DFT results

Mn4CoPtNi4 in P4/m, +1% biaxial strain in the (001) plane by GGA-PBEsol (remark: not the ground state) -> net moment 1.60 μB per atom